{"formula": "CsYCuBr5", "sg": "C2/c", "xc": "r2SCAN+rVV10", "zz component of the Cs electric-field-gradient tensor in its principal axis system [×10²¹ V/m²]": 7.75, "(Vxx − Vyy)/Vzz at the Cs site": 0.25, "absolute value of the nuclear quadrupole coupling constant of cesium [MHz]": 0.643, "highest nuclear quadrupole resonance frequency of cesium [MHz]": 0.137, "zz component of the Y electric-field-gradient tensor in its principal axis system [×10²¹ V/m²]": -1.92, "(Vxx − Vyy)/Vzz at the Y site": 0.19}
{"formula": "Rb₂MgBr₄", "sg": "I4/mmm", "xc": "r2SCAN+SOC", "depth of the split-off band below the valence-band maximum [eV]": 0.26, "VB spin splitting [meV]": 0.00, "spin-splitting parameter α of the valence band [eV Å]": 0.00, "conduction band spin-splitting energy [meV]": 0.00, "conduction band spin splitting parameter αc [eV Å]": 0.00}
{"formula": "La₆SnAs₄", "sg": "Cmcm", "xc": "r2SCAN+rVV10", "centre of gravity of the occupied Sn 5p states with respect to the Fermi energy [eV]": -1.27, "As 4s PDOS per atom integrated over occupied states": 1.5, "centre of gravity of the occupied As 4s states with respect to the Fermi energy [eV]": -10.28, "As 4p PDOS per atom integrated over occupied states": 3.8, "centre of gravity of the occupied As 4p states with respect to the Fermi energy [eV]": -2.36}
{"formula": "La₄Pt₃Ga", "sg": "Pmm2", "xc": "r²SCAN", "mean atoms-in-molecules (AIM) charge on La [e]": 1.44, "mean atoms-in-molecules (AIM) charge on Pt [e]": -1.60, "mean atoms-in-molecules (AIM) charge on Ga [e]": -0.94}
{"formula": "Ac₂CdCl₈", "sg": "C2/m", "xc": "r2SCAN+rVV10", "electron effective mass along [010] [m0]": 0.61, "electron eff. mass (8° off the (100) normal) [m0]": 0.93, "electron effective mass at 8° from the c axis [m0]": 3.3}
{"formula": "K₃Tl(SeO₃)₂", "sg": "P3̄", "xc": "r2SCAN shifted to the HSE06 gap+SOC", "photon energy at which the direct absorption coefficient reaches 1 μm⁻¹ [eV]": 4.09, "computed absorption onset relative to the band gap [eV]": 0.21, "photon energy at which the direct absorption coefficient reaches 10 μm⁻¹ [eV]": 4.78, "coefficient of direct absorption for 589 nm light [per μm]": 0.00, "photovoltaic efficiency limit of a 0.5 μm film from direct optical transitions [%]": 0.0}
{"formula": "CuNi₉O₁₀", "sg": "P1̄", "xc": "r2SCAN+U shifted to the HSE06 gap", "photon energy at which the direct absorption coefficient reaches 1 μm⁻¹ [eV]": 3.02, "computed absorption onset relative to the band gap [eV]": 0.20, "photon energy at which the direct absorption coefficient reaches 10 μm⁻¹ [eV]": 3.03, "coefficient of direct absorption for 589 nm light [per μm]": 0.00, "photovoltaic efficiency limit of a 0.5 μm film from direct optical transitions [%]": 1.8}
{"formula": "Mg2HfRh3", "sg": "P-3m1", "xc": "r²SCAN", "mean atoms-in-molecules (AIM) charge on Mg [e]": 1.59, "mean atoms-in-molecules (AIM) charge on Hf [e]": 1.65, "mean atoms-in-molecules (AIM) charge on Rh [e]": -1.61}
{"formula": "Bi₂ScO₄Cl", "sg": "P4/mmm", "xc": "r²SCAN", "atomic volume [Å^3/atom]": 15.8}
{"formula": "Fe₅Pd", "sg": "Cmmm", "xc": "r²SCAN", "imaginary part of the interband dielectric function at 0.5 eV": 37, "imaginary part of the interband dielectric function at 0.75 eV": 28, "imaginary part of the interband dielectric function at 1 eV": 27, "imaginary part of the interband dielectric function at 1.25 eV": 23, "imaginary part of the interband dielectric function at 1.5 eV": 20, "imaginary part of the interband dielectric function at 2 eV": 15}
{"formula": "mohite (dicopper tin trisulfide)", "xc": "r²SCAN", "mean atoms-in-molecules (AIM) charge on Cu [e]": 0.54, "mean atoms-in-molecules (AIM) charge on Sn [e]": 1.47, "mean atoms-in-molecules (AIM) charge on S [e]": -0.85}
{"formula": "Ba3SnP4", "sg": "Pnma", "xc": "r2SCAN+rVV10", "hydrostatic pressure coefficient of the energy gap [meV/GPa]": 16.5, "computed V(dE_g/dV) [eV]": -0.64, "computed hydrostatic deformation potential of the lowest direct gap (dE/d ln V) [eV]": -0.81, "incompressibility K [GPa]": 38.8}
{"formula": "HfPd₃In₂", "sg": "Cmmm", "xc": "r²SCAN", "bare Drude plasma energy [eV]": 3.75, "smallest principal value of unscreened ħω_p [eV]": 2.75, "lowest plasmon energy [eV]": 12.37, "−ε1/ε2 at 633 nm": 0.02, "opaque-surface solar absorptance α_sol [%]": 43, "fraction of daylight transmitted by a 10-nm-thick film [%]": 27}
{"formula": "perovskite manganese metastannate", "sg": "Pnma", "xc": "r2SCAN+U", "magnetic transition temperature from mean-field theory (MFT) [K]": 38, "paramagnetic Curie–Weiss temperature [K]": -61, "magnon band width [meV]": 4.4, "fastest spin-wave speed [km s⁻¹]": 1.6, "measured": "MnSnO3 (corundum, R-3c): Curie-Weiss temperature -190 K (powder, high-pressure phase, fit above 50 K)"}
{"formula": "BaSnF4", "sg": "Cmcm", "xc": "r²SCAN", "mean Ba Bader volume [Å^3]": 24.6, "mean Sn Bader volume [Å^3]": 28.1, "mean F Bader volume [Å^3]": 17.1}
{"formula": "ZnGa₆Sn", "sg": "P1̄", "xc": "r²SCAN", "elastic constant C44 [GPa]": 15.1, "elastic constant C55 [GPa]": 36.3, "elastic constant C66 [GPa]": 22.9, "elastic constant C14 [GPa]": -5.2, "elastic constant C15 [GPa]": -2.0, "elastic constant C16 [GPa]": -10.5}
{"formula": "Ti6Os7Al16", "sg": "Fm-3m", "xc": "r²SCAN", "Fermi-level DOS including spin-orbit effects [per eV per atom]": 0.52, "cohesive energy including spin-orbit coupling [eV/atom]": 5.34}
{"formula": "LaAlWO₆", "sg": "P312", "xc": "r²SCAN", "bulk modulus divided by modulus of rigidity": 2.59, "longitudinal acoustic velocity [km s⁻¹]": 6.00, "transverse acoustic velocity [km s⁻¹]": 3.03, "vm [km s⁻¹]": 3.40, "Debye temp. [K]": 432, "minimum phonon thermal conductivity [W/mK]": 1.2}
{"formula": "MgCu₂Au₆", "sg": "C2/m", "xc": "r²SCAN", "zz component of the Mg electric-field-gradient tensor in its principal axis system [×10²¹ V/m²]": -0.79, "(Vxx − Vyy)/Vzz at the Mg site": 0.73, "absolute value of the nuclear quadrupole coupling constant of magnesium [MHz]": 3.82, "highest nuclear quadrupole resonance frequency of magnesium [MHz]": 1.06, "zz component of the Cu electric-field-gradient tensor in its principal axis system [×10²¹ V/m²]": -0.79, "(Vxx − Vyy)/Vzz at the Cu site": 0.19}
{"formula": "AgInSn", "sg": "Cm", "xc": "r²SCAN", "DOS at the Fermi level [per eV per atom]": 0.29}
{"formula": "Mg4AuGe", "sg": "P4/mmm", "xc": "r²SCAN", "orbital-resolved DOS at EF for Au 5d (eV⁻¹ per Au atom)": 0.017, "orbital-resolved DOS at EF for Ge 4s (eV⁻¹ per Ge atom)": 0.036, "orbital-resolved DOS at EF for Ge 4p (eV⁻¹ per Ge atom)": 0.48}
{"formula": "La7PdPt4", "sg": "Cm", "xc": "r²SCAN", "Fermi-level DOS including spin-orbit effects [per eV per atom]": 0.77}
{"formula": "C₁₈H₂₀O₈P₂Pb", "sg": "C2", "xc": "r2SCAN+rVV10", "zz component of the Pb electric-field-gradient tensor in its principal axis system [×10²¹ V/m²]": -12.3, "(Vxx − Vyy)/Vzz at the Pb site": 0.35, "zz component of the P electric-field-gradient tensor in its principal axis system [×10²¹ V/m²]": -1.65, "(Vxx − Vyy)/Vzz at the P site": 0.93}
{"formula": "LaMgRuIn₃", "sg": "Pmma", "xc": "r²SCAN", "In 5s PDOS per atom integrated over occupied states": 1.1, "centre of gravity of the occupied In 5s states with respect to the Fermi energy [eV]": -5.75, "In 5p PDOS per atom integrated over occupied states": 2.2, "centre of gravity of the occupied In 5p states with respect to the Fermi energy [eV]": -2.67}